DFT results

Calculations on an O atom (bonded to 2 In and 1 Ga; 3.76 Å from the defect) at an O vacancy (charge +2; the missing O was bonded to 2 In and 2 Zn; nearest metals Zn at 2.2 Å, In at 2.4 Å, In at 2.4 Å, Ga at 3.0 Å and Zn at 3.5 Å) in amorphous InGaZnO4 with DFT (r2SCAN) (remark: not checked against measurements; a learned potential made the glass; includes a lasting rearrangement of the glass; without the cell's charged background, about 0.2 eV higher per unit of positive charge; with the core hole its sign may differ) yield an initial-state O 1s binding-energy shift (relative to its element's mean in the defect-free film) of -0.31 eV and an initial-state O 1s binding-energy shift (relative to the same atom without the defect) of 0.25 eV. Calculations on gaseous Ti(OH)4 (name: tetrahydroxotitanium) with binary-encounter-Bethe (BEB) theory on Hartree-Fock orbitals with an ωB97M-V threshold (remark: not checked against measurements; Hartree-Fock's electronic state may differ from DFT's) yield an electron-impact ionization rate coefficient (Maxwellian electrons, kT = 2 eV) of 1.2e-16 m³/s, an electron-impact ionization rate coefficient (Maxwellian electrons, kT = 3 eV) of 1.2e-15 m³/s, an electron-impact ionization rate coefficient (Maxwellian electrons, kT = 5 eV) of 9.6e-15 m³/s and an electron-impact ionization rate coefficient (Maxwellian electrons, kT = 10 eV) of 5.8e-14 m³/s. Calculations on a neutral W vacancy (VW) in tungsten monocarbide (WC) (P-6m2) with DFT (r2SCAN) (remark: not checked against measurements) yield a formation energy (against bulk W) of 6.50 eV. With B2GP-PLYP-D3(BJ)//ωB97X-D3(BJ), we obtain for loss of neutral NCO on electron ionization of gas-phase Si(NCO) to leave Si⁺ and 2 free electrons (remark: not checked against measurements) a thermochemical threshold energy at 0 K of 12.76 eV. Calculations on hydroxylated monoclinic ZrO2(-111), with 4.5 bridging OH per nm², after replacing 0.8 OH per nm² by Cl (1.33 nm² cell) with r2SCAN+rVV10 yield a highest occupied level of the slab's upper half (relative to vacuum) of -6.76 eV and a lowest unoccupied level of the slab's upper half (relative to vacuum) of -2.44 eV. Calculations on Si(nPr)Cl3 adsorbed on amorphous SiO2 with 4.1 OH per nm² (molecular adsorption, coverage 0.69 nm⁻²) with r2SCAN+rVV10 (remark: one small patch, and a learned potential made the glass; the surface is metastable, as it has a lower form) yield a deformation energy of the surface of 0.07 eV, a deformation energy of the adsorbate of 0.02 eV, an interaction energy of the deformed adsorbate and surface of -0.92 eV and a nonlocal dispersion term of the adsorption energy of -0.51 eV. With ωB97M-V/SMD//B3LYP-D4 with 12 explicit outer waters, we obtain for the aqueous equilibrium [Zr(OH)2(H2O)6]²⁺ + NO3⁻ + H⁺ ⇌ [Zr(NO3)(OH)(H2O)5]²⁺ + 2 H2O (ligand, in any protonation state: nitrate) (remark: not checked against measurements, and ωB97M-V/SMD's mean absolute error on binding constants is 1.8 log units) a log10 of the equilibrium constant at 25 °C of 1.7 and a standard Gibbs energy of reaction at 25 °C of -9.7 kJ/mol. With B2GP-PLYP-D3(BJ)//ωB97X-D3(BJ), we obtain for the gas-phase dissociative electron attachment e⁻ + Ru(EtCp)Et(CO)2 → Ru(EtCp)Et(CO)⁻ (rearranged) + CO (remark: not checked against measurements) a thermochemical threshold energy at 0 K of 1.01 eV. With rev-vdW-DF2, we obtain for SiHN(C(CH3)(NCH3))(CH3)* + H* formation from SiH2N(C(CH3)(NCH3))(CH3)* on a (10-15)-oriented Ru surface (remark: not checked against measurements) a reaction energy (each species adsorbed separately) of -0.61 eV. With HSE06 + Boltzmann transport with a constant mean free path, we obtain for AlB2-type magnesium diboride (r2SCAN-optimized geometry) (remark: not checked against measurements) a transverse orbital magnetoresistance Δρ/ρ (averaged over three axes, with field times mean free path at 100 T nm) of 0.24 %, a transverse orbital magnetoresistance Δρ/ρ (averaged over three axes, with field times mean free path at 1000 T nm) of 15 %, a longitudinal orbital magnetoresistance Δρ/ρ (averaged over three axes, with field times mean free path at 100 T nm) of 0.070 % and a longitudinal orbital magnetoresistance Δρ/ρ (averaged over three axes, with field times mean free path at 1000 T nm) of 4.3 %. Calculations on Hf0.75Zr0.25O2 (polar orthorhombic Pca2₁) doped with Ga on 6.25% of the cation sublattice and charge-balanced by vacancies on 1.56% of O sites (0 GPa, Hf23Zr7Ga2O63 quasirandom supercell, single configuration, single domain, 1-axis on the long axis, 3-axis on the polarization vector as defined from cubic fluorite) with r2SCAN+rVV10 (remark: not checked against measurements) yield a piezoelectric constant d33 of -1.6 pm/V, a piezoelectric constant d31 of -3.8 pm/V, a piezoelectric constant d32 of -2.3 pm/V, a piezoelectric constant d15 of -4.2 pm/V, a piezoelectric constant d24 of 9.8 pm/V and a piezoelectric constant d33,f of a clamped film (along c) of -3.34 pm/V. With RPBE//rev-vdW-DF2, we obtain for the decomposition of surface-bound Mo(OH) to surface-bound MoO and hydrogen adatom on Mo(111) an activation barrier from the adsorbed reactant of 1.04 eV. With ωB97M-V/SMD//B3LYP-D4, we obtain for the fourth transition state in the aqueous cleavage of the Si-N bond of Si(NH2)2F-NHSiH3 (a cluster model of silicon nitride) by NH2O⁻ (3 further explicit waters, etchant at 1 mol/L, associative path; at this point: H transfer) a Si-N Wiberg bond order (bond to the leaving group) of 0.49, an intrinsic atomic orbital charge on the central Si of 1.75 e and an intrinsic atomic orbital charge on the leaving N of -1.03 e. Calculations on the reaction Ni(CO)2* → Ni(CO)* + CO* on Ni-terminated δ-Ni2Si(100) (axes b < a < c) with rev-vdW-DF2 (remark: this method puts whole depositions too far uphill) yield a reaction energy (each species adsorbed separately) of -0.34 eV. With HSE06-D3(BJ)//r2SCAN+rVV10, we obtain for the reaction N-H* + SiH3Cl → N-SiH3* + HCl on amorphous Si3N4 with 4.3 NH2 and 4.3 NH per nm² (1.16 nm² cell) (remark: not checked against measurements; its edge-sharing tetrahedra may be unusually reactive; one patch of a glass that a learned potential made; the adsorbed by-product has given its proton to another atom; the slab has a lower form) a reaction energy (from the separated reactants to the adsorbed products) of -1.06 eV and a desorption energy of the gaseous product of 1.15 eV. Calculations on a S substitutional on O (SO) in monoclinic hafnium(IV) oxide (P21/c) (charge -1, spin 1/2, on the O site with 3 Hf at a mean 2.08 Å, about C1 symmetry, nucleus: S with 3 Hf at 2.37 to 2.52 Å and 2 O at 2.66 to 2.70 Å, part of the defect, 2.39 Å from the atom with the most spin) with r2SCAN on HSE06 geometries (remark: the isotropic part lacks core polarization) yield an isotropic ³³S hyperfine coupling a of -2.80 MHz and an axial ³³S hyperfine coupling b (A∥ = a + 2b) of -0.15 MHz.